Simulation summary

Calculations on a cadmium substitutional on tin (CdSn) in La$_3$Sn (space group No. 221) (1 out of 8) with GGA-PBE yield a density of electronic states g(E) within roughly 0.4 eV on either side of the Fermi level of 1.203 states/eV per atom.